DFT results

| Formula | Space group | System | Method | Result |
|---|---|---|---|---|
| Au$_4$Pd$_2$Ca | I4/mmm | cadmium atom occupying a gold lattice site (Cd$_\text{Au}$), 1 in 16 | r2SCAN+SOC | density of states within about 0.4 eV of the Fermi level 0.327 states/eV per atom |
| Rh$_3$Ti$_2$ | I4/mmm | - | PBEsol | energy of formation -0.69 eV per atom |